formula	space group	system	method	remark	result
TaHf2ScO8	I-4	-	MACE-MPA-0 (machine-learned potential)	without LO-TO splitting	top zone-centre optical mode 788 1/cm
CsCl-type RhIn	Pm-3m	on the lattice of ZrRh	GGA-PBEsol	-	average nearest-neighbor distance 2.818 Å; average In-site bond length (8 nearest neighbors) 2.818 Å
CrRhCd3O6	R-3c	-	r²SCAN	-	highest spin moment of any atom 2.850 Bohr magnetons
NiCo3Si8	C2/m	-1% uniaxial strain along [010]	GGA-PBEsol	-	calculated band-gap energy 0.00 eV